rhombohedral Ba1 Ni3 (R3̄m), (112̄0) facet, 6.1 Å film / r²SCAN / surface energy 1.16 J/m2
NiBi4 (P4/nbm), (100) surface, 9.7 Å film / PBEsol / surface energy 0.48 J/m2
hexagonal Ba1 O2 Sr1 (P6̄m2), (112̄0) facet, 7.3 Å film / r²SCAN / surface energy 0.76 J/m2
monoclinic Ba1 F1 S1 (C2/m), (100) facet, 11.7 Å film / SevenNet-0 (machine-learned potential) / surface energy 0.45 J/m2
hexagonal La1 Pd1 Si1 (P6₃/mmc), (112̄0) facet, 6.3 Å film / HSE12s (remark: doubtful: it includes the strain energy of another functional's geometry) / surface energy 1.33 J/m2
TiMoAlC (P63mc), (11-20) surface, 7.5 Å film / PET-OMAD-S (machine-learned potential) / surface energy 2.77 J/m2
tetragonal Ir5 Ru1 (P4/mmm), (110) facet, 7.6 Å film / HSE06 (remark: doubtful: it includes the strain energy of another functional's geometry) / surface energy 3.51 J/m2
tetragonal Ru1 Ta5 W4 (P4/mmm), (110) facet, 4.5 Å film / HSE06 (remark: doubtful: it includes the strain energy of another functional's geometry) / surface energy 3.20 J/m2
tetragonal C3 Hf4 N1 (P4/mmm), (110) facet, 6.9 Å film / HSE06 (remark: doubtful: it includes the strain energy of another functional's geometry) / surface energy 1.81 J/m2
Zr2Sn (I4/mcm), (101) surface, 10.9 Å film / PBEsol / surface energy 1.64 J/m2
orthorhombic Al2 Fe1 Mn1 (Cmcm), (110) facet, 8.1 Å film / HSE06 (remark: doubtful: it includes the strain energy of another functional's geometry) / surface energy 1.16 J/m2
rhombohedral Cd4 S3 Te1 (R3m), (112̄0) facet, 10.6 Å film / MACE-MPA-0 (machine-learned potential) / surface energy 0.21 J/m2
tetragonal Al2 Rh1 Ta1 (P4/mmm), (110) facet, 4.1 Å film / r²SCAN / surface energy 2.00 J/m2
monoclinic Cu1 Ni3 (C2/m), (010) facet, 7.4 Å film / r²SCAN / surface energy 2.34 J/m2
tetragonal As1 Ba4 P1 (P4/mmm), (101) facet, 4.4 Å film / HSE06 (remark: doubtful: it includes the strain energy of another functional's geometry) / surface energy 0.38 J/m2
monoclinic Au3 Sb1 Sn2 (C2/c), (010) facet, 8.5 Å film / HSE06 (remark: doubtful: it includes the strain energy of another functional's geometry) / surface energy 0.63 J/m2